{"formula": "isolated system of one neutral yttrium atom and one neutral lutetium atom", "case": "lowest-energy state found, zero impact parameter, as a function of c.m. collision energy", "xc": "scalar-relativistic CCSD(T)", "remark": "not checked against measurements", "closest-approach distance at 1 eV [angstrom]": 2.199, "closest-approach distance at 3 eV [angstrom]": 2.001, "closest-approach distance at 10 eV [angstrom]": 1.742, "closest-approach distance at 30 eV [angstrom]": 1.471, "closest-approach distance at 100 eV [angstrom]": 1.178, "closest-approach distance at 300 eV [angstrom]": 0.932}
{"formula": "an isolated pair of neutral Lu and Os atoms", "case": "lowest electronic state found, head-on collision, by centre-of-mass energy", "xc": "scalar-relativistic ωB97M-V", "remark": "not checked against measurements", "closest-approach distance at 300 eV [angstrom]": 0.973, "closest-approach distance at 1000 eV [angstrom]": 0.754, "closest-approach distance at 3000 eV [angstrom]": 0.575}